Computed values

Q: What does GGA-PBE give for ordered K4Zn0.5Hg0.5PAs in Pm, No. 6 (remark: doubtful: it includes the strain energy of another functional's geometry)?
A: The energy of mixing from K4HgPAs and K4ZnPAs in the R3m structure is 1.516 meV/atom.